Computed values

compound & system & functional & remark & result \\
\hline
amorphous InGaZnO4 (cooled at 270 K/ps) & O atom (bonded to 1 In and 2 Ga; 3.01 Å from the defect) at interstitial H (charge -1; as a hydroxyl; nearest metals Zn at 2.6 Å, In at 2.6 Å, In at 2.7 Å, Ga at 3.0 Å and In at 3.4 Å) & LAK on r2SCAN geometries & such values missed their lab check; a learned potential made the glass; metals trap two of the electrons, and in HSE06 such forms are almost never as stable as charge +1 & ¹⁷O QCC (C_Q) 4.71 MHz \\
Ti + Ti system (two neutral atoms in free space) & lowest electronic state found, classical scattering by the repulsive part of the potential, by centre-of-mass energy & scalar-relativistic CCSD(T) & not checked against measurements; less sure, as one determinant describes the pair poorly & momentum-transport cross section for collisions at 100 eV 3.09 Å²; momentum-transport cross section for collisions at 300 eV 1.84 Å²; momentum-transport cross section for collisions at 1000 eV 0.973 Å²; momentum-transport cross section for collisions at 3000 eV 0.460 Å² \\